When P21/m Nb2Se3(10-1) on Fm-3m CaF2(111) is calculated with r²SCAN+rVV10 with HSE06 band edges (remark: this method failed a lab check: a barrier's change between two metals on one substrate), the Schottky barrier height for electrons is 3.87 eV and the Schottky barrier height for holes is 5.62 eV. We ran r²SCAN+rVV10 with HSE06 band edges on a cubic Al (110)/monoclinic Ca3WO6 (10-1) Schottky contact, fit 3 (remark: this method failed a lab check: a barrier's change between two metals on one substrate) and found that its Schottky barrier height for electrons is 0.615 eV and its Schottky barrier height for holes is 4.00 eV.